clean InP(110) slab, surface P atom (bonded to 3 In, and to Mo of the adsorbate; 0.3 Å below the adsorbate-free surface's top heavy atom) beside intact adsorbed MoF6, coverage 0.68 per nm² | r2SCAN on r2SCAN+rVV10 geometries | ground-state q_Bader(P) -0.73 e | Bader atomic charge q(P) in the core-hole final state, hole charge counted -0.83 e
clean GaSb(110) surface, reaction NH3(g) → NH2* + H* (dissociative adsorption; NH2 goes to the Ga atom and H to the Sb atom) at two bonded surface atoms (bare Ga and bare Sb), 1.58 nm² cell | rev-vdW-DF2//r2SCAN+rVV10 (remark: not checked against measurements) | ΔE_ads before reaction (negative if bound) -1.02 eV | reaction energy ΔE, separated reactants → product 0.38 eV
gaseous NbF4(OiPr), name: tetrafluoro(isopropoxo)niobium | ωB97X-D3(BJ) | stockholder (Hirshfeld) charge on Nb 1.08 e | least positive Hirshfeld partial charge among the fluorine atoms -0.28 e | maximum Hirshfeld partial charge among the F atoms -0.26 e | sum of Hirshfeld atomic charges over the isopropoxido ligand -0.01 e
the gas-phase protolysis TaH2(CH3)Cl2 + H2 → TaH3Cl2 + CH4 | PW6B95-D3(BJ)//ωB97X-D3(BJ) (remark: the same calculation in ωB97M-V missed its lab check on transition metals' reaction enthalpies) | enthalpy change from reactants to products at 298 K -16.1 kJ mol⁻¹
β-Si3N4(0001) with 6.0 NH2/nm² and 6.0 NH/nm², band of the wag of NH2 bonded to two Si (one mode per cell) at the reacting site before the step N-MoF5* + NH3 → N-MoF4(NH2)* + HF (earlier: MoF6 binds at N-H and loses F as HF; one surface proton had also moved), 1.5 nm² cell | DFT-PBEsol (remark: not checked against measurements) | absolute IR intensity A per cell (E-field perpendicular to the surface) 12 km/mol
clean anatase TiO2(101) surface, surface Ti atom (bonded to 5 O, and to Cl of the adsorbate; 0.8 Å below the adsorbate-free surface's top heavy atom; one of 3 alike) beside intact adsorbed ZrCl4, coverage 0.86 per nm² | r2SCAN ΔSCF on r2SCAN+rVV10 geometries (remark: its lab check passed, but had no case like this; less sure for a transition metal in a compound) | initial-state contribution to the Ti 2p3/2 core-level shift relative to the substrate peak 0.00 eV
cubic yttria, Ti dopant on an Y site (Ti_Y), in its lowest form at each charge | hybrid DFT (HSE06) (remark: not checked against measurements) | relaxation volume of the defect with charge +1, electron chemical potential at the VBM -15.2 Å^3 | trace of the relaxation volume tensor for q = +1, E_F at the CBM -10.6 Å^3 | strain derivative of the defect formation energy, dE_f/dε, for biaxial tension in the (001) plane, q = +1, E_F at the VBM 144 meV/% | dE_f/dε for uniaxial stress ∥ [110] (ε > 0 in tension, q = +1, E_F = E_VBM, min. over orientations) 42 meV/% | max. dE_f/dε over orientations (uniaxial stress ∥ [110], tensile ε > 0, q = +1, E_F = E_VBM) 74 meV/%
perovskite CaTiO3 with 4 Ca replaced by Na and 4 Ti by Ta in a supercell of 8 formula units, one quasi-random cell, stress-free, space group P1 | r2SCAN+rVV10 (remark: not checked against measurements) | average distance from Ta to its bonded neighbors 1.976 Å | shortest Ta–X bond (X = any bonded atom) 1.937 Å | effective coordination number (ECN) of tantalum 6 | maximum atomic displacement of Ta relative to its ideal position 0.06 Å | maximum atomic displacement of O relative to its ideal position 0.53 Å